DFT results

HgSnSe2 [R-3m] | MACE-MPA-0 (machine-learned potential) | softest optical mode frequency at q = 0 (negative if unstable): 48.64 cm⁻¹
RuZrN2 [P4/mmm], at the lattice parameters of ZrCrN2 | DFT (PBEsol) | mean density of states in a window of roughly ±0.2 eV centred on EF: 0.730 states/eV per atom | average vF: 3.298 10⁵ m/s | spin polarization near the Fermi level: -21.40 % | G_VRH: 88.95 GPa | isotropic Young's modulus in the Voigt–Reuss–Hill (VRH) scheme: 244.2 GPa | elastic stiffness constant C11: 449.9 GPa